Calculated properties

Compound; Symmetry; Case; Method; Remark; Result
AlCu₃Ti; R3̄m; R3̄m-ordered, unlike-pair fraction 57%; DFT-PBEsol; doubtful: a label or description may not fit the structure that was computed; configurational energy relative to the ordered R3m structure containing 57% unlike pairs -7.209 meV atom⁻¹
AuHf₄Pd₃; Pm; -; DFT (r2SCAN); -; average volume per atom 18.8 Å3/atom
CoNi₄Si₁₀; C2/m; -1% strain applied along the [001] axis; PET-OMat-S (machine-learned potential); -; average volume per atom 13.1 Å3/atom
AlIn₂Sb₃; Imm2; -; hybrid DFT (HSE06); -; theoretical bandgap 0.00 eV
F₆InLi₂Na; R3; -; hybrid DFT (HSE06); -; ΔEf -2.88 eV atom⁻¹
Cd₂S₅TeZn₄; P3; -1.5% biaxial strain parallel to (0001); hybrid DFT (HSE06); -; theoretical bandgap 2.66 eV
B₃InNP₃; Pm; at a pressure of 9 GPa; GFN1-xTB (tight binding); -; average volume per atom 12.4 Å3/atom
InGa3AsPSb2; I212121; -; DFT (r2SCAN); -; theoretical bandgap 0.27 eV
Al₃Pt₂; P3̄m1; -; BLYP; -; density of states within about 0.2 eV of the Fermi energy 0.185 states/eV per atom
Al₃CoPt₂; P4/mmm; -; DFT-PBEsol; -; average volume per atom 13.3 Å3/atom
GdGePt₃; P4mm; -; DFT-PBEsol; -; lowest Γ-point phonon frequency excluding acoustic modes (imaginary reported as negative) 64.49 1/cm
Ni₉Sb₂Zn; I4/mmm; I4/mmm-ordered, unlike-pair fraction 56%; r2SCAN+rVV10; -; density of states within about 0.4 eV of the Fermi energy 0.775 states/eV per atom